When the band of the symmetric Hf-Cl stretch of Cl bonded to Hf (one mode per cell) at the reacting site after the step O-H* + HfCl4 → O-HfCl3* + HCl on α-quartz SiO2(0001) with 9.7 geminal silanols per nm² (1.4 nm² cell) is calculated with r2SCAN+rVV10 (remark: such values missed their lab check in r2SCAN+rVV10; the product may have lower forms; less sure, as it couples to atoms that were held), the harmonic frequency ω is 359 cm-1 and the vibrational wavenumber in the harmonic approximation with hydrogen exchanged for deuterium is 360 cm-1.

When the etch step SOCl2(g) → Cl (on 2 Zr) + SOCl (on 1 O and 2 Zr), with the surface's Zr-O parted (SOCl2 breaking its S-Cl bond) on clean monoclinic ZrO2(001) surface (1.07 nm² cell) is calculated with r2SCAN+rVV10 (remark: not checked against measurements; no saddle was found; the barrier from the intact adsorbed state is unknown; the surface is metastable, as it has a lower form), the energy barrier from the start of the reaction path is 0.00 eV.

We ran HSE06 ΔSCF on r2SCAN geometries on a Zn atom (neighbours O at 2.00, 2.02, 2.04 and 2.08 Å; nearest metal Zn at 2.76 Å) in amorphous In-Zn-O with In:Zn = 1:1 (defect-free, quenched sample 6) (remark: not checked against measurements; a learned potential made the glass) and found that its Zn 2p core-level binding energy shift relative to the Zn average in the defect-free film is 0.41 eV.

We ran ωB97X-D3(BJ) on the gas-phase protolysis Rh(EtCp)(CO)2 + CH3OH → Rh(CH3O)(CO)2 + EtCpH (EtCpH: 1-ethylcyclopentadiene) and found that its distance between the Rh and C atoms of the reacting bond in the first reactant is 2.22 Å, its Mayer bond order (MBO) of the reactive Rh–C bond in the first reactant is 1.67, its Hirshfeld atomic charge on rhodium in reactant 1 is 0.21 e, its d(H–O) of the reacting bond in the second reactant is 0.96 Å and its Mayer bond order of the second reactant's reacting hydrogen–oxygen bond is 0.98.

We ran HSE06 on r2SCAN geometries on an O atom (bonded to 2 Ga and 1 Zn; 3.06 Å from the defect) at an O vacancy (charge 0; the missing O was bonded to 2 Ga and 1 Zn; nearest metals Ga at 1.5 Å, Ga at 1.6 Å, Zn at 2.3 Å, Zn at 3.3 Å and Ga at 3.6 Å) in amorphous Ga-Zn oxide (Ga:Zn = 1:1) (remark: such values missed their lab check; a learned potential made the glass) and found that its ¹⁷O C_Q is 4.49 MHz.

When In_Al in ruthenium monoaluminide (Pm-3m) is calculated with RPBE on r2SCAN geometries (remark: not checked against measurements), the dissolution energy of In with elemental bulk In and Al as reference states is 2.12 eV.

We ran HSE06 (partly with r2SCAN force constants) + T-matrix and Boltzmann transport on Ti_i in c-boron monoarsenide (charge +1, 3 unpaired electrons, no free-carrier scattering, 1e20 defects/cm³) (remark: the same calculation in r2SCAN missed its lab check on dopants that give free carriers; leaves out scattering by the defect's spin or reorientation) and found that its mean phonon scattering rate at 1.5 THz due solely to defect-induced IFC changes is 0.21 ns⁻¹, its mean phonon scattering rate at 2 THz due solely to defect-induced IFC changes is 0.72 ns⁻¹, its mean phonon scattering rate at 3 THz due solely to defect-induced IFC changes is 4.8 ns⁻¹, its mean phonon scattering rate at 4 THz due solely to defect-induced IFC changes is 34 ns⁻¹, its mean phonon scattering rate at 6 THz due solely to defect-induced IFC changes is 120 ns⁻¹ and its mean phonon scattering rate at 8 THz due solely to defect-induced IFC changes is 110 ns⁻¹.

We ran DFT (r2SCAN) on a C_O-La_Zr pair in hafnium zirconate (Pc) (polar orthorhombic phase, Hf and Zr in alternate (001) planes, charge 0, at a 3-fold site of O, C1 symmetry, atom: the defect's C, with 1 O, 1 Hf, 2 Zr and 1 La as neighbours) and found that its Einstein wavenumber ν̃_E in the stiffest direction with the remaining atoms held fixed is 775 cm-1, its Einstein-oscillator wavenumber ν̃_E for one atom vibrating along its second-stiffest axis in an otherwise rigid lattice is 718 cm-1 and its single-atom vibrational frequency in the softest direction with all other atoms frozen is 398 cm-1.

We ran ωB97M-V without VV10//ωB97X-D3(BJ) on gaseous CrO2H(NMe2) (name: (dimethylamido)hydridodioxochromium) (remark: not checked against measurements) and found that its mean static electronic polarisability is 11.7 Å^3.

We ran DFT (r2SCAN) on dissolved Ca in Nb2N (P-31m) (rich limits set by the pure elements or spontaneous vacancies, ignoring other compounds) (remark: this method missed its lab check) and found that its equilibrium Ea for Nb-vacancy-assisted diffusion from the ground-state site, Nb-rich is 6.16 eV and its activation energy for Nb-vacancy-mediated diffusion at equilibrium under N-rich conditions, referenced to the most stable site is 4.59 eV.

We ran r2SCAN molecular dynamics on one impact of a neutral 50 eV Ar atom on H/Si(100)-(2×1) (two H per dimer, one on each atom) (incident at 55° from the normal, on a line that passes 1.07 Å from H 1.4 Å above the top and 1.85 Å from Si at the top, slab at 0 K, depths below the host's highest atom, negative above it) (remark: one trajectory, not a mean) and found that its depth of the impinging particle after 0.8 fs of simulation time is -3.02 Å, its depth of the impinging particle after 5 fs of simulation time is -2.65 Å, its depth of the impinging particle after 9.2 fs of simulation time is -2.27 Å, its depth of the impinging particle after 13.5 fs of simulation time is -1.90 Å, its depth of the impinging particle after 18.2 fs of simulation time is -1.51 Å and its depth of the impinging particle after 23.1 fs of simulation time is -1.11 Å.

We ran transition-state theory with Eckart tunneling on ωB97M-V//ωB97X-D3(BJ) on the homogeneous gas reaction in which WOF4 and SiH(CH3)3 swap ligands to yield WH(O)F3 and SiF(CH3)3 (remark: not checked against measurements) and found that its log10 k at 100 °C (high-pressure limit, k in cm³ molecule⁻¹ s⁻¹) is -22.6, its log10 k at 200 °C (high-pressure limit, k in cm³ molecule⁻¹ s⁻¹) is -21.0, its log10 k at 300 °C (high-pressure limit, k in cm³ molecule⁻¹ s⁻¹) is -19.9 and its log10 k at 400 °C (high-pressure limit, k in cm³ molecule⁻¹ s⁻¹) is -19.1.

We ran DFT (r2SCAN) on a N_O-Zr_La pair in hexagonal lanthanum sesquioxide (charge -2, on the O site with 6 La at 2.73 Å, atom: N with 1 Zr at 2.09 Å and 5 La at 2.69 to 3.25 Å, part of the defect) and found that its N Bader charge q (ground state) is -1.80 e.

When the reaction Ir(EtCp)(cod)* → Ir(cyclo[C(CHCH3)CHCHCHCH])(cod)* + H* on Ir(211) precovered with 7.7 CO per nm² (1.82 nm² cell, cod: 1,5-cyclooctadiene) is calculated with r2SCAN+rVV10//rev-vdW-DF2 (remark: the same calculation in rev-vdW-DF2 missed its lab check on clean surfaces' barriers; the clean surface was searched harder than the layer; it binds differently on the clean surface), the change in apparent activation energy relative to the clean surface, both measured from the gas phase is 2.66 eV.

When the gas-phase abstraction MoH2(EtCp)2 + H → MoH2(cyclo[C(CH2CH2)CHCHCHCH])(EtCp) + H2 is calculated with transition-state theory with Eckart tunneling on ωB97M-V//ωB97X-D3(BJ) (remark: not checked against measurements), the log10 k at 100 °C (high-pressure limit, k in cm³ molecule⁻¹ s⁻¹) is -15.9, the log10 k at 200 °C (high-pressure limit, k in cm³ molecule⁻¹ s⁻¹) is -14.9, the log10 k at 300 °C (high-pressure limit, k in cm³ molecule⁻¹ s⁻¹) is -14.2 and the log10 k at 400 °C (high-pressure limit, k in cm³ molecule⁻¹ s⁻¹) is -13.7.

We ran DD-r2SCAN on V_O in α-tin(II) oxide (net spin 0 μB at charge +2 and 1 μB at charge +1) (remark: one charge is never the lowest (negative U); from an extrapolated curve; such values missed their lab check) and found that its relaxation energy in charge state +1, from the equilibrium geometry of charge state +2 is 0.69 eV and its dimensionless Huang–Rhys coupling constant S for the defect relaxing in charge state +1 from its charge +2 geometry is 35.